Simulation summary

V4CoB2Ge (space group I4/mcm, No. 140) by PBE → unit cell dimension a 5.710 Å, c-axis lattice parameter 10.91 Å
Hf3ZrCo2 (space group Fd-3m, No. 227) by PBE → unit cell dimension a 12.06 Å
Al3As2Sb (space group Imm2, No. 44), +0.8% uniaxial strain along [100] by PBEsol → unit cell dimension a 4.167 Å, unit cell dimension b 12.39 Å, c-axis lattice parameter 5.811 Å, density ρ 3.903 g/cm³, average nearest-neighbor distance 2.493 Å, min. Sb–1NN distance 2.632 Å
HfZrN2 (space group P-3m1, No. 164), -1.5% uniaxial strain along [11-20] by r2SCAN → unit cell dimension a 3.157 Å, c-axis lattice parameter 10.93 Å, density ρ 10.58 g/cm³, average nearest-neighbor distance 2.255 Å, min. N–1NN distance 2.243 Å, d_max from N to its first coordination shell 2.306 Å
Au3Ag4In5 (space group P3m1, No. 156) by PBE+D3(BJ) → unit cell dimension a 3.086 Å, c-axis lattice parameter 29.49 Å, density ρ 10.90 g/cm³, average nearest-neighbor distance 2.928 Å, min. Ag–1NN distance 2.835 Å, d_max from Ag to its first coordination shell 3.086 Å
TaNbCN (space group Pm, No. 6), +1.5% uniaxial strain along [100] by r2SCAN → unit cell dimension a 5.791 Å, unit cell dimension b 3.249 Å, c-axis lattice parameter 5.812 Å, density ρ 9.107 g/cm³, average nearest-neighbor distance 2.033 Å, min. N–1NN distance 2.019 Å
GaAlSb2 (space group P3m1, No. 156), +2% biaxial strain in the (11-20) plane by PBEsol → unit cell dimension a 4.382 Å, c-axis lattice parameter 7.274 Å, density ρ 4.745 g/cm³, average nearest-neighbor distance 2.671 Å, min. Ga–1NN distance 2.668 Å, d_max from Ga to its first coordination shell 2.694 Å
InGaAlN3 (space group P3m1, No. 156), +0.75% biaxial strain in the (0001) plane by PBEsol → unit cell dimension a 3.292 Å, c-axis lattice parameter 15.99 Å, density ρ 5.608 g/cm³, average nearest-neighbor distance 1.963 Å, min. N–1NN distance 1.887 Å, d_max from N to its first coordination shell 2.191 Å
Ga2CS (space group P3m1), +2% biaxial strain in the (0001) plane by PBE (remark: doubtful) → unit cell dimension a 3.607 Å, average nearest-neighbor distance 2.123 Å, min. S–1NN distance 2.394 Å, d_max from S to its first coordination shell 2.394 Å
In3Sb3SeTe8 (space group Cm, No. 8), -1.6% biaxial strain in the (001) plane by PBE+D3(BJ) → unit cell dimension a 21.47 Å, unit cell dimension b 4.193 Å, c-axis lattice parameter 11.15 Å, density ρ 6.693 g/cm³, average nearest-neighbor distance 2.918 Å, min. Se–1NN distance 2.710 Å
Te (space group P3_121, No. 152) by r2SCAN → unit cell dimension a 4.602 Å, c-axis lattice parameter 5.911 Å, density ρ 5.863 g/cm³, average nearest-neighbor distance 2.834 Å; vs measured: a = 4.457, c = 5.929 Å (hexagonal (A8), 293 K), density 6.24 g/cm³ (hexagonal-rhombohedral, 293 K)
Co2Ge (space group P6_3/mmc, No. 194), at 6 GPa by r2SCAN → unit cell dimension a 3.927 Å, c-axis lattice parameter 4.893 Å, density ρ 9.679 g/cm³, average nearest-neighbor distance 2.327 Å, average of the 11 shortest interatomic distances from the Ge site 2.469 Å; vs measured: Co2Ge (NiAs type, P63/mmc) at ambient pressure: a = 3.917, c = 5.045 Å; Co2Ge (hexagonal, P63/mmc) at ambient pressure: density 8.91 g/cm³ (theoretical)
TaVO5 (space group Cm, No. 8), +3% uniaxial strain along [100] by PBEsol → unit cell dimension a 12.77 Å, unit cell dimension b 3.694 Å, c-axis lattice parameter 3.862 Å, density ρ 5.689 g/cm³, average nearest-neighbor distance 1.804 Å, min. Ta–1NN distance 1.896 Å
rutile (TiO2), -3% biaxial strain in the (001) plane by PBEsol → unit cell dimension a 4.460 Å, c-axis lattice parameter 3.013 Å, density ρ 4.424 g/cm³, average nearest-neighbor distance 1.918 Å, min. O–1NN distance 1.918 Å, d_max from O to its first coordination shell 1.949 Å; vs measured: unstrained TiO2 (rutile, P42/mnm): a = 4.584, c = 2.953 Å, density 4.25 g/cm³ (synthetic)
HfSn3S8 (space group P-4m2, No. 115), at 6 GPa by r²SCAN+D3(BJ) → unit cell dimension a 4.208 Å, c-axis lattice parameter 13.86 Å, density ρ 5.350 g/cm³, average nearest-neighbor distance 2.442 Å, min. Hf–1NN distance 2.411 Å, d_max from Hf to its first coordination shell 2.411 Å
GdAgCl4 (space group Pbcn, No. 60) by PBE+U → unit cell dimension a 6.258 Å, unit cell dimension b 15.98 Å, c-axis lattice parameter 6.756 Å